formula  symmetry  case  functional  remark  MAE (positive for easy axis) [meV atom⁻¹]  K_MCA (> 0 for an easy axis) [MJ/m³]
RuIrCo  P3m1  at 12 GPa  PBEsol  doubtful  0.114  1.492